First-principles data

Al3GaSb3As (Pmm2, #25), +0.75% equibiaxial strain in (100) by GGA-PBEsol → calculated band-gap energy 0.46 eV